Computed values

- C28H16N2 (C2/c, No. 15), under an applied pressure of 1.5 GPa: rVV10 (remark: without LO-TO splitting) highest zone-center phonon 3157 cm⁻¹
- Mg5SnS5Se (Pm, No. 6): PET-OMat-S (machine-learned potential) (remark: without LO-TO splitting) highest zone-center phonon 346 cm⁻¹
- Co2Pd3Ni3 intermetallic (Pm, No. 6): HSE06 volume 13.4 Å³ per atom
- Si2C3 (R3m, No. 160): PBEsol density of states within about 0.2 eV of the Fermi level 0.134 states/eV per atom
- C10H10AgN2S8 (P-1, No. 2): r²SCAN+D3(BJ) density 2.149 g/cm³, mean distance to the nearest neighbour 1.360 Å, lattice constant a 7.140 Å, lattice constant b 7.880 Å, lattice constant c 15.04 Å, mean distance from the Ag site to its 4 nearest neighbours 2.394 Å
- ordered CsLaTe0.5Se1.5 (P3m1, No. 156): optPBE-vdW hole mass (harmonic mean over directions) 0.788 m_e, shear modulus (Hill average) 16.60 GPa, Young's modulus (Hill average) 42.09 GPa, elastic constant C11 52.03 GPa, elastic constant C12 20.19 GPa
- AgScInAl (Pmmm), on the lattice of MgScInAl: SCAN+rVV10 density of states within about 0.2 eV of the Fermi level 0.523 states/eV per atom, mean Fermi velocity 6.449 10⁵ m/s
- LaAgAuGa2 (P4/nmm): PBEsol lattice constant a 4.422 Å, lattice constant c 10.45 Å, density 9.481 g/cm³, mean distance to the nearest neighbour 2.710 Å
- TiRhCoZn intermetallic (F-43m, No. 216): HSE06 volume 12.9 Å³ per atom
- barium nickel germanide BaNiGe2 (Cmcm, No. 63): r2SCAN volume 21.8 Å³ per atom
- Sc4BSb2 (I4/mmm), -3% biaxial strain in the (100) plane, other dimensions held: N12 density of states within about 0.2 eV of the Fermi level 0.652 states/eV per atom, energy relative to the unstrained cell 28.52 meV/atom, mean in-plane stress, positive in tension -7.745 GPa
- barium zinc lead germanide Ba3Zn2Pb2Ge2 (Cm, No. 8), with the lattice vectors of Ba3Zn2Sn2Pb2: r²SCAN+SOC density of states within about 0.2 eV of the Fermi level 0.185 states/eV per atom